Simulation summary

crystal; case; theory; remark; result
Si dangling bond (backed by three O) with added NH2 near the interface of SiO2 on Si(001); 3.1 Å into the a-SiO2 from interface 1; HISS; "one site in one model; the site was built around H, so may be tight; a lower structure may be missing; not checked against measurements"; "binding energy (positive if bound) relative to a free NH2 radical (charge 0 before and after) 5.37 eV; binding energy (positive if bound) relative to a free NH2 radical (Fermi level at the VBM of Si) 4.94 eV; binding energy (positive if bound) relative to a free NH2 radical (Fermi level at mid-gap of Si) 5.37 eV; binding energy (positive if bound) relative to a free NH2 radical (Fermi level at the CBM of Si) 5.37 eV"
a C dangling bond (backed by three Si) with added NH2 near the interface of SiO2 on the polar faces of 4H-SiC; 0.9 Å into the 4H-SiC from interface 2, the C face, (000-1), of 4H-SiC against SiO2; r2SCAN meta-GGA; "one site in one model; the site was built around H, so may be tight; a lower structure may be missing; not checked against measurements"; "binding energy (positive if bound) relative to a free NH2 radical (charge 0 before and after) 2.74 eV; binding energy (positive if bound) relative to a free NH2 radical (Fermi level at the VBM of 4H-SiC) 3.06 eV; binding energy (positive if bound) relative to a free NH2 radical (Fermi level at mid-gap of 4H-SiC) 2.74 eV; binding energy (positive if bound) relative to a free NH2 radical (Fermi level at the CBM of 4H-SiC) 1.59 eV"
Si dangling bond (backed by three Si) with added NH2 near the interface of HfO2 on Si(001); in the silicon, 0.6 Å away from interface 1 with HfO2, top (001) face; HISS; "one site in one model; a nearby site is lower; a lower state of another sort isn't counted; the site was built around H, so may be tight; a lower structure may be missing; the passivant also bonds to other atoms; not checked against measurements"; binding energy (positive if bound) relative to a free NH2 radical (Fermi level at the VBM of Si) 3.09 eV
Si dangling bond (backed by two Ge and one O) with added NH2 near the interface of HfO2/SiO2 on Si0.75Ge0.25(001) strained to Si; in Si0.75Ge0.25, 0.4 Å from interface 4 (lower (001) face of Si0.75Ge0.25, against SiO2); HISS; "one site in one model; the site was built around H, so may be tight; a lower structure may be missing; not checked against measurements"; "binding energy (positive if bound) relative to a free NH2 radical (charge 0 before and after) 4.38 eV; binding energy (positive if bound) relative to a free NH2 radical (Fermi level at the VBM of Si0.75Ge0.25) 4.31 eV; binding energy (positive if bound) relative to a free NH2 radical (Fermi level at mid-gap of Si0.75Ge0.25) 4.38 eV; binding energy (positive if bound) relative to a free NH2 radical (Fermi level at the CBM of Si0.75Ge0.25) 4.25 eV"